SrCa2As2 (space group P-3m1), Bi substituting for Ca, 1 in 12
functional: PET-OMat-S (machine-learned potential)
ΔE_sub: 2.26 eV

tetragonal Nb4N3, Ag on the Nb site (AgNb) (5-fold site), substitution level 1/20
functional: HSE06
ΔE_sub: 3.66 eV